Calculations on the Sn_Hf-V_O associate in monoclinic hafnium(IV) oxide (O sublattice position coordinated by 3 Hf atoms, mean separation 2.08 Å, total spin magnetization 1 μB (charge state -1), 0 μB (charge state -2)) with DD-r²SCAN (remark: such values missed their lab check) yield a vertical emission energy if radiative (electron capture at charge -1) of 0.19 eV and a vertical photoionization energy (electron release from charge -2) of 1.74 eV.